Calculated properties

subsurface interstitial H under the Al/Rh-terminated RhAl(110) surface, the most weakly bound atom of an adsorbed layer of 10.6 H atoms/nm² (8 per cell), with the others left on the surface, most stable site 2.15 to 4.3 Å deep by r²SCAN+rVV10 on rescaled rev-vdW-DF2 geometries (remark: the same calculation in rev-vdW-DF2 missed its lab check on pure metals) → energy relative to H on the surface 1.52 eV
subsurface interstitial H under the stepped Mo(321) surface, the most weakly bound atom of an adsorbed layer of 10.8 H atoms/nm² (6 per cell), with the others left on the surface, most stable site 2.15 to 4.3 Å deep by BEEF-vdW on rescaled rev-vdW-DF2 geometries (remark: the same calculation in rev-vdW-DF2 missed its lab check on pure metals) → energy relative to H on the surface 1.25 eV
subsurface interstitial H under the Si-terminated tetragonal WSi2(112) surface, the most weakly bound atom of an adsorbed layer of 9.7 H atoms/nm² (8 per cell), with the others left on the surface, most stable site 2.15 to 4.3 Å deep by BEEF-vdW on rescaled rev-vdW-DF2 geometries (remark: the same calculation in rev-vdW-DF2 missed its lab check on pure metals) → energy relative to H on the surface 1.50 eV
interstitial H atom beneath the Al3Ta(110) surface with Al termination, H coverage 10.0 atoms/nm² (7 per cell), most weakly bound atom at its most stable subsurface site within 2.15 Å of the surface, the rest staying adsorbed by r²SCAN+rVV10 on rescaled rev-vdW-DF2 geometries (remark: the same calculation in rev-vdW-DF2 missed its lab check on pure metals) → energy relative to H on the surface 0.76 eV
subsurface interstitial H under the Ir(100) surface, 1.7 H atoms/nm², most stable site 2.15 to 4.3 Å deep by BEEF-vdW on rescaled rev-vdW-DF2 geometries (remark: the same calculation in rev-vdW-DF2 missed its lab check on pure metals; the real surface reconstructs, unlike this one; reference state: not fully relaxed) → energy relative to H on the surface 1.54 eV
subsurface interstitial H under the Al-terminated θ-CuAl2(001) surface, the most weakly bound atom of an adsorbed layer of 9.6 H atoms/nm² (7 per cell), with the others left on the surface, most stable site up to 2.15 Å deep by RPBE on rescaled rev-vdW-DF2 geometries (remark: the same calculation in rev-vdW-DF2 missed its lab check on pure metals) → energy relative to H on the surface 0.32 eV